First-principles data

Task: estimate the rVV10 result for ZnNb<sub>2</sub>Se<sub>6</sub> (C2/m).
Answer: mean atomic volume 24 Å3/atom